First-principles data

Task: estimate the r2SCAN result for CrZrB₄ (#65).
Answer: bulk elastic modulus 247 GPa

Q: What does r2SCAN give for TaO2 (Pbca)?
A: The bulk elastic modulus is 218 GPa.